DFT results

| Compound | Symmetry | Case | Functional | DOS near E$_{F}$ (about ±0.4 eV) [states/eV per atom] |
|---|---|---|---|---|
| Cu$_{3}$SbS$_{4}$ | P-43m, #215 | substitutional As impurity at the S site, doped with 25% arsenic | sX-LDA | 0.350 |
| intermetallic NbWCr$_{2}$ | P4/mmm, #123 | - | DFT-LDA | 0.649 |
| HfZrTiTe$_{6}$ (hafnium zirconium titanium telluride) | P3m1, #156 | neutral Hf vacancy, calculated in a cell of 36 atoms | rVV10 | 0.538 |
| Sr$_{2}$LaRh$_{4}$Sb$_{3}$ (strontium lanthanum rhodium antimonide) | C222, #21 | substitutional Ru impurity at the Rh site (site 1 of 3), site fraction 1/12 | HISS | 0.388 |
| intermetallic MoPt$_{9}$In$_{2}$ | P4/mmm, #123 | neutral Pt vacancy (site 2 of 4), calculated in a cell of 24 atoms | HSE06 hybrid DFT | 0.431 |
| Sr$_{3}$La$_{3}$ScSe$_{8}$ (strontium lanthanum scandium selenide) | R-3m, #166 | neutral La vacancy, calculated in a cell of 30 atoms | OFR2 | 0.208 |
| Sc$_{3}$GeS$_{2}$ | P-3m1, #164 | - | SOGGA | 0.446 |
| Sc2PdAu | P4/mmm | neutral Au-on-Sc antisite, 32-atom cell | r2SCAN meta-GGA | 0.636 |
| Ba$_{3}$Ga$_{2}$Ge$_{2}$ (barium gallium germanide) | Immm, #71 | substitutional Sn impurity at the Ga site, site fraction 1/10 | DFT (PBEsol) | 0.464 |
| 211 MAX phase Nb$_{2}$AlC | - | - | HSE12s | 0.295 |
| LaNi$_{6}$Ge$_{4}$ (lanthanum nickel germanide) | P-6m2, #187 | substitutional As impurity at the Ge site (9-fold site), site fraction 1/12 | HSE06 hybrid DFT | 0.446 |
| BaNb$_{7}$O$_{9}$ (barium niobium oxide) | P4/mmm, #123 | - | vdW-DF2 | 0.307 |
| Zr$_{8}$CN$_{7}$ | P4/mmm, #123 | - | r2SCAN+SOC | 0.295 |
| RuIrO$_{4}$ (ruthenium iridium oxide) | I4$_{1}$md, #109 | - | DFT (PBEsol) | 0.484 |
| PdAl$_{6}$Ge$_{2}$ (palladium aluminum germanide) | P31m, #157 | neutral Ge vacancy, calculated in a cell of 27 atoms | r2SCAN meta-GGA | 0.262 |
| luzonite Cu$_{3}$AsS$_{4}$ | - | substitutional Br impurity at the S site, site fraction 1/16 | r2SCAN meta-GGA | 0.338 |